With rev-vdW-DF2, we obtain for H$_{2}$/C54-TiSi$_{2}$(111) (Si termination, H precoverage 17.6 nm⁻²) (A = 1.36 nm²) (remark: the surface itself rearranges; the layer has a lower arrangement that the search missed; the search may have missed a lower arrangement of the layer; may include a further rebuilding of the surface) a d_H–H of the adsorbed species of 0.75 Å.
With rev-vdW-DF2, we obtain for H2 adsorbed on Al-terminated θ-CuAl2(001) precovered with 7.5 I per nm² (1.46 nm² cell) (remark: the surface itself rearranges; may include a further rebuilding of the surface) a d_H–H of the adsorbed species of 0.75 Å.